crystal; space group; theory; remark; me* [m_0]
W4SeS3Te4; Cm; r2SCAN+D3(BJ); doubtful; 0.57
ZnLiP; P63mc; HLE16; -; 0.27
Zn3CaMgSe5; Imm2; HSE06; -; 0.18
ZnHg2PbTeS3; Pmm2; r²SCAN; -; 0.28
LiAgIn2SeS3; P1; HSE12s; -; 0.22
HgPO2I; P21/m; r2SCAN+rVV10; -; 0.83
Sn3Ge3S2Se2Te2; Cm; HSE06; doubtful: it relaxed to a cell whose proportions differ from the given one's by over 8%; 0.25
Ga2Al3PAs4; Imm2; LDA; doubtful; 0.10
Mg3BeSe4; R3m; r²SCAN; -; 0.22
Pb2MgS3; P-3m1; WC; -; 0.27
K6Au2SeS3; R3; r²SCAN; -; 0.50
CdLiRbS2; P3m1; r²SCAN; -; 0.24